First-principles data

crystal	symmetry	functional	formation energy per atom [eV per atom]	lab value
hexagonal AcIr3Zn2	No. 191	DFT-r2SCAN	-0.5	-
orthorhombic As3OSr3Ta	No. 62	DFT-HSE06	-1.6	-
orthorhombic aluminum molybdate	-	DFT-r2SCAN	-2.5	-
monoclinic O2PbSr	No. 11	r²SCAN+rVV10	-2.1	-
LiNb7O12	P21/c	r²SCANh	-2.6	-
cubic Dy3Ga2Ni6	No. 229	r²SCAN+rVV10	-0.6	-
stannite-type CuInS4Zn2	-	HSE06+D3	-0.8	-
niccolite (nickel arsenide)	-	DFT-r2SCAN	-0.3	formation enthalpy = -73.3 kJ/mol (298.15 K)